## Cu in #225, Mn-Si complex formed by replacing two Cu atoms with one Mn and one Si, 108-site supercell, 3.59 Å apart, on lattice sites 3.57 Å apart, sharing 4 host neighbours
r2SCAN results
shortest silicon-copper distance: 2.52 angstrom
distance of the silicon atom from its nominal lattice position: 0.01 angstrom